DFT results

We ran DFT-LDA on NbSSe [P63mc] (remark: doubtful: it includes the strain energy of another functional's geometry) and found that its formation energy per atom is -1.07 eV atom⁻¹.
When AlIn2P2As [Imm2] is calculated with rev-vdW-DF2, the theoretical minimum vertical band gap is 0.774 eV.